Computed values

Within r²SCAN with spin–orbit coupling, tetragonal Sr8As5I (#82) is found to have a ΔSO of 0.25 eV, a valence-band spin splitting of 0.00 meV and a CB spin splitting of 0.00 meV.
rhombohedral Y2ScInS6 (#146) was studied in r²SCAN with spin–orbit coupling, where its ΔSO equals 0.10 eV, its valence-band spin splitting equals 0.00 meV, its valence-band spin-splitting constant equals 0.06 eV Å and its CB spin splitting equals 0.00 meV.
Within r²SCAN with spin–orbit coupling, Li4Sc3InS8 (R-3m) is found to have a ΔSO of 0.098 eV, a valence-band spin splitting of 0.00 meV, a valence-band spin-splitting constant of 0.00 eV Å, a CB spin splitting of 0.00 meV and a conduction band spin splitting parameter αc of 0.00 eV Å.
Within r²SCAN with spin–orbit coupling, monoclinic MgHgSe2 (#8) is found to have a ΔSO of 0.29 eV, a valence-band spin splitting of 7 meV, a valence-band spin-splitting constant of 0.33 eV Å, a CB spin splitting of 0.00 meV and a conduction band spin splitting parameter αc of 0.07 eV Å.
Within r²SCAN with spin–orbit coupling, monoclinic HgZn2Te3 (#9) is found to have a ΔSO of 0.83 eV, a valence-band spin splitting of 0.00 meV, a CB spin splitting of 0.00 meV and a conduction band spin splitting parameter αc of 0.07 eV Å.
Within r²SCAN with spin–orbit coupling, KYRuH6 (F-43m) is found to have a ΔSO of 0.13 eV, a valence-band spin splitting of 0.00 meV, a CB spin splitting of 0.00 meV and a conduction band spin splitting parameter αc of 0.08 eV Å.
monoclinic La2Br5Cl (#6) was studied in r²SCAN with spin–orbit coupling, where its ΔSO equals 0.55 eV, its valence-band spin splitting equals 0.00 meV, its valence-band spin-splitting constant equals 0.06 eV Å and its CB spin splitting equals 7 meV.
Within r²SCAN with spin–orbit coupling, monoclinic LiCa2ScSe4 (#10) is found to have a ΔSO of 0.40 eV, a valence-band spin splitting of 0.00 meV, a valence-band spin-splitting constant of 0.00 eV Å, a CB spin splitting of 0.00 meV and a conduction band spin splitting parameter αc of 0.00 eV Å.